First-principles data

At the LDA level, a neutral Zn vacancy (site 3 of 3) in Mg3CdZn3O7 (Cm) (28-atom cell) shows a calculated widest gap near the Fermi level of 1.282 eV and a calculated gap between filled and empty levels of 0.000 eV.

When undoped GaN (zincblende, F-43m) is measured, the band gap is 3.28 eV. At the DD-r2SCANH level, Te substituting for Ga in zinc-blende GaN (F-43m) (1 in 16) shows a calculated widest gap near the Fermi level of 1.731 eV and a calculated gap between filled and empty levels of 0.000 eV.

At the GGA-PBEsol level, indium-site tin (Sn(In)) (next to 1 In and 3 S) in ordered In₀.₇₅Ga₀.₂₅Te₀.₂₅S₀.₇₅ (Pm) (8.33% Sn-doped) shows a calculated widest gap near the Fermi level of 0.258 eV and a calculated gap between filled and empty levels of 0.000 eV.

At the r²SCAN level, iron-site copper (Cu(Fe)) in LiFePO₄ (Cmcm) (1 of 4 replaced) shows a calculated widest gap near the Fermi level of 0.462 eV and a calculated gap between filled and empty levels of 0.000 eV.

As measured, undoped SrTiO3 (Pm-3m) has a band gap of 3.2 eV (298 K). At the HSE level, titanium-site gold (Au(Ti)) in tausonite (SrTiO₃) (25% Au-doped) (remark: doubtful: the cell's symmetry or starting geometry may have kept it from a lower structure) shows a calculated widest gap near the Fermi level of 1.579 eV and a calculated gap between filled and empty levels of 0.000 eV.

At the HSE level, a neutral native arsenic interstitial (Asᵢ) in In₄Ga₂PAs₅ (P1) (36 atoms/cell) shows a calculated widest gap near the Fermi level of 0.827 eV and a calculated gap between filled and empty levels of 0.000 eV.

According to r2SCAN+D3(BJ)-ATM, S substituting for As (site 2 of 2) in Ga6PAs5 (P31m) (1 in 15) has a calculated widest gap near the Fermi level of 0.950 eV and a calculated gap between filled and empty levels of 0.000 eV.

At the LC-ωPBE level, the neutral helium interstitial (Heᵢ) in K₃AuSn₄ (Pmmn) (32 atoms/cell) shows a calculated widest gap near the Fermi level of 3.909 eV and a calculated gap between filled and empty levels of 3.909 eV.